First-principles data

Calculations on molecularly adsorbed 1,3-cyclohexadiene on Ru (0001) (1.59 nm² cell, chd: 1,3-cyclohexadiene) with optB88-vdW//rev-vdW-DF2 (remark: not checked against measurements; lies above a mixture of thinner and denser layers in rev-vdW-DF2) yield a coverage-averaged adsorption energy at 3.1/nm², per adsorbate, negative when stable of -1.54 eV.